Computed values

orthorhombic ordered In0.5Al0.5As0.5Sb0.5 (space group Pmm2); DFT (PBEsol); formation energy from the elements: -0.17 eV atom⁻¹